Simulation summary

compound  case  theory  remark  energy of molecular adsorption, with negative values meaning bound [eV]
amorphous HfO₂ with a surface F density of 6.7 nm⁻²  bis(ethylcyclopentadienyl)ruthenium adsorbed on a full inhibitor layer of aniline (bound by aniline → aniline*; 3.3 per nm²), surface cell area 1.19 nm²  rev-vdW-DF2//r2SCAN+rVV10  not checked against measurements; one patch of a glass that a learned potential made; the slab has a lower form  -0.75